First-principles data

We ran r²SCAN on NiSi2 (Fm-3m) (fluorite-type structure, in tension along [111], other stresses relaxed) (remark: past the first instability in r2SCAN) and found that its volume strain ε$_{V}$ in tension at ε = 27.5% is 13.5 %, its volume strain ε$_{V}$ in tension at ε = 30% is 14.1 % and its volume strain ε$_{V}$ in tension at ε = 32.5% is 14.2 %.